Calculated properties

Calculations on a gallium–fluorine defect pair (Ga_Si–F_C) in 4H-CSi (4H polytype, charge +2, C1 symmetry, atom: the defect's F, with 2 Si as neighbours) with DFT-r2SCAN yield an ωE (stiffest axis, all other atoms clamped) of 296 cm^-1, a second-highest vibrational wavenumber from the single-atom partial Hessian (all other atoms frozen) of 269 cm^-1 and a lowest principal Einstein frequency of the atom with the rest of the lattice held fixed of 197 cm^-1.